First-principles data

With PBEsol ΔSCF on r2SCAN geometries, we obtain for an O atom (bonded to 4 Hf at 2.19 to 2.32 Å; 3.4 Å from the defect's centre; 4.9 Å into the amorphous HfO2 from the electrode's outer plane) at N on O's site (2.1 Å into the amorphous HfO2 from the electrode's outer plane) in a stack of a-HfO2 between two TiN(001) contacts (5.2 extra O/nm²) (remark: atoms' shifts narrowly missed their lab check; one small model of the interface; the stack has a lower, rebuilt form; the shift's zero is unsure by a few tenths of an eV) an O 1s binding energy minus its average over sites 3 to 5.5 Å from the metal in amorphous HfO2 without the defect of 0.04 eV, an initial-state O 1s binding-energy shift with respect to the mean peak position 3–5.5 Å from the metal in amorphous HfO2 without the defect of 0.10 eV and a core-hole screening contribution to the O 1s binding energy shift, referenced to the average over sites 3–5.5 Å from the metal in defect-free a-HfO2 of -0.06 eV.

Calculations on a knocked-on oxygen atom in HfO2 (monoclinic baddeleyite structure, axes a < b < c, β = 99°, bonded to 4 Hf, 192-atom cell at 0 K, kicked along [0.99 -1 -0.94], 71° from pointing at a bonded neighbour, on a line that passes 0.1 Å from the O atom 3.6 Å ahead, one trajectory after a recoil of 14.3 eV) with r2SCAN molecular dynamics (remark: may be off, as a trajectory didn't conserve energy well) yield a primary knock-on atom (PKA) kinetic energy Ek at a simulation time of 2.58 fs of 13.76 eV, a primary knock-on atom (PKA) kinetic energy Ek at a simulation time of 4.34 fs of 13.00 eV, a primary knock-on atom (PKA) kinetic energy Ek at a simulation time of 6.15 fs of 12.08 eV, a primary knock-on atom (PKA) kinetic energy Ek at a simulation time of 9.01 fs of 10.38 eV, a primary knock-on atom (PKA) kinetic energy Ek at a simulation time of 13.26 fs of 7.53 eV and a primary knock-on atom (PKA) kinetic energy Ek at a simulation time of 18.42 fs of 4.54 eV.

Calculations on a surface O atom (bonded to Si, and to Si of the adsorbate; 0.4 Å below the adsorbate-free surface's top heavy atom) beside the adsorbed product of the step O-SiMe3* + H → O-SiMe2(CH2)* + H2 (earlier: SiMe3(NMe2) binds at O-H and loses NMe2 as HNMe2) on α-cristobalite SiO2(101) with 4.9 single silanols per nm² (coverage 0.61 per nm²) with r2SCAN ΔSCF on r2SCAN+rVV10 geometries (remark: its lab check passed, but had no case like this; the product may have lower forms) yield a BE(O 1s) relative to E_vac of the surface prior to adsorption (single-line experimental calibration) of 537.49 eV, an O 1s relative binding energy (substrate line set to zero) of -0.48 eV, an initial-state contribution to the O 1s core-level shift relative to the substrate peak of -0.36 eV and an O 1s XPS shift due to final-state effects, measured from the substrate's own peak of -0.12 eV.

Calculations on bromine incorporated on the oxygen sublattice in zircon (ZrSiO4) (Δμi = 0 for all elements, relative to the elemental phases) with HSE06 (remark: not checked against measurements) yield a midgap formation energy of 6.29 eV, an equilibrium charge state for a mid-gap Fermi level of 1 e, a defect formation energy of the +1 charge state for EF at the valence band edge of 3.06 eV and a defect formation energy of the -1 charge state for EF at the valence band edge of 12.86 eV.

Calculations on an N atom (bonded to N, and to Zn of the surface) of intact adsorbed N2O on clean a-InGaZnO4 slab (at a coverage of 0.86/nm²) with r2SCAN ΔSCF on r2SCAN+rVV10 geometries (remark: not checked against measurements; one small patch, and a learned potential made the glass; less sure, as electrons probably drifted into a level that the hole pulls down) yield a N 1s core-level shift (CLS) from N bonded to N in the free N2O molecule of -0.31 eV and a final-state contribution ΔE_final to the N 1s BE shift from N bonded to a neighboring N in gaseous N2O of -2.09 eV.

Calculations on the etch step (*Si)2(*SiH)Si(OH) + HF(g) → (*Si)2(*SiH)SiF + H2O(g) (HF replacing OH) on Si(100)-(2×1) bearing one H and one OH per dimer, with the OH groups lined up along one side of the row (A = 1.18 nm² per surface cell) with transition-state theory on r2SCAN+rVV10 (remark: this method missed its lab check on barriers) yield a log10 of the reaction rate per free site (s⁻¹) from the gas at 1 Torr and 250 °C of 0.4, a log10 of the reaction rate per free site (s⁻¹) from the gas at 1 Torr and 600 °C of 1.0, a common logarithm of the elementary-step rate constant in s⁻¹ at 25 °C, referenced to the adsorbed state of -2.2, a common logarithm of the elementary-step rate constant in s⁻¹ at 250 °C, referenced to the adsorbed state of 3.9 and a common logarithm of the elementary-step rate constant in s⁻¹ at 600 °C, referenced to the adsorbed state of 7.1.

With r2SCAN+rVV10, we obtain for the reaction Ga-O + H2O → Ga-OH + H-O of one molecule with one Ga-O bond in Ga2O3 (amorphous) (at the transition state for one representative 1.82 Å Ga–O bond, attacked Ga coordinated by 4 O, leaving O by 3 Ga at 119° and 133° to that bond) (remark: a learned potential made the glass; other bonds change too; the attacked bond doesn't fully break) a ν_imag (rest of the glass frozen) of 285 cm^-1, a Ga···O separation of the attacked centre and the leaving atom of 1.99 Å, a distance of the molecule's oxygen atom from the attacked gallium atom of 1.97 Å, an O(molecule)–H(transferred) distance of 2.29 Å and a distance between the leaving-group oxygen and the transferring hydrogen of 0.99 Å.

Calculations on the gas-phase dissociative electron attachment e⁻ + OsH4 → OsH3⁻ + H with B2GP-PLYP-D3(BJ)//ωB97X-D3(BJ) (remark: not checked against measurements; a ground state's spin is unsure) yield a thermochemical threshold Eth(0 K) of 1.79 eV.

Calculations on acetic acid adsorbed on Si0.5Ge0.5(100)-(2×1), with one H on each dimer atom (0.82 intact molecules per nm²) with r2SCAN+rVV10 (remark: not checked against measurements; one random arrangement of the alloy; at best metastable, as a reacted form is lower in r2SCAN+rVV10) yield an E_slab+ads − E_slab − E_ads,free of -0.38 eV.

Calculations on the gas-phase dissociative ionization e⁻ + WCp(CO)(NO) → WCp(CO)⁺ + NO + 2 e⁻ with B2GP-PLYP-D3(BJ)//ωB97X-D3(BJ) (remark: not checked against measurements; a ground state's spin is unsure) yield a thermochemical threshold Eth(0 K) of 10.96 eV.

With RPBE ΔSCF on r2SCAN+rVV10 geometries, we obtain for an O atom (bonded to 3 Ir of the surface) of reacted N2O (split into N2 (on Ir) and O (on Ir)) on (2×2)-O_fcc/Ir(111) at θ_O = 0.25 (at a coverage of 0.98/nm²) (remark: other products may be lower) an O 1s binding energy (referenced to the Fermi level, calibrated to one measured line) of 529.98 eV.

With ωB97M-V//PBE0-D3(BJ), we obtain for the gas-phase reaction GaH2(OiPr) → GaH + iPrOH (remark: not checked against measurements) an enthalpy of activation at 298 K (one step) of 235.2 kJ mol⁻¹, a one-step free-energy barrier, ΔG‡, at T = 298 K and p = 1 bar of 232 kJ mol⁻¹, a one-step free-energy barrier, ΔG‡, at T = 500 K and p = 1 bar of 231 kJ mol⁻¹ and a one-step free-energy barrier, ΔG‡, at T = 700 K and p = 1 bar of 230 kJ mol⁻¹.

With optB88-vdW//rev-vdW-DF2, we obtain for the decomposition of surface-bound POF3 to surface-bound PF2O and fluorine adatom on Mo(110) (remark: not checked against measurements) a reaction energy with each species adsorbed separately of -1.51 eV.

Calculations on the reaction Ni(CH3CH(CH2)CH3)Cl* → NiCl* + CH3CH(CH2)CH3* on Al/Ni-terminated NiAl(110) with harmonic transition-state theory on optB88-vdW//rev-vdW-DF2 (remark: the same calculation in rev-vdW-DF2 missed its lab check on barriers) yield a lg(k_fwd/s⁻¹) at 200 °C of 5.7, a lg(k_fwd/s⁻¹) at 300 °C of 6.9, a lg(k_fwd/s⁻¹) at 400 °C of 7.8 and a 300 °C reverse rate constant per site at unit coverages, log10(k/s⁻¹) of 10.9.

Calculations on the reaction Ru(tmm)(CO)3(g) + 2 N2H4(g) → Ru(s) + 2 C2H4(g) + 3 CO(g) + 3 H2(g) + 2 N2(g) (tmm: trimethylenemethane) with r2SCAN+rVV10//rev-vdW-DF2 (remark: this method missed its lab check, putting depositions too far uphill) yield a reaction energy without zero-point or thermal corrections of 2.78 eV, a reaction free energy ΔG(T = 200 °C, pi = 1 bar for each gas) of -2.94 eV, a reaction free energy ΔG(T = 300 °C, pi = 1 bar for each gas) of -3.91 eV and a reaction free energy ΔG(T = 400 °C, pi = 1 bar for each gas) of -4.89 eV.

With transition-state theory on optB88-vdW//r2SCAN+rVV10, we obtain for the reaction O-H* + Ru(chd)(CO)3 → O-Ru(CO)3(chd·H)* (Ru(chd)(CO)3 = tricarbonyl(1,3-cyclohexadiene)ruthenium) on hydroxylated monoclinic ZrO2(-111), with 4.5 bridging OH per nm² (1.33 nm² cell, gas at 10 Pa) (remark: r2SCAN+rVV10 missed its lab check on sticking probabilities; a lower path may exist; the product can fall back, so it assumes a further step that takes 1 s; with estimated vibrations) a log10 of the net turnover frequency in s⁻¹ at 150 °C, neglecting competing reactions of -16.5, a log10 of the net turnover frequency in s⁻¹ at 250 °C, neglecting competing reactions of -14.0, a log10 of the net turnover frequency in s⁻¹ at 350 °C, neglecting competing reactions of -12.7 and a log10 of the net turnover frequency in s⁻¹ at 450 °C, neglecting competing reactions of -13.1.